optB88-vdW//rev-vdW-DF2 predicts that the Rh2Si(111) surface in No. 62 (outer planes as cut: Rh/Rh/Si/Si at depths of 0.0/0.2/0.3/0.5 Å, axes: 5.5 × 3.9 × 7.4 Å) (remark: not checked against measurements) has an electron work function of 5.01 eV.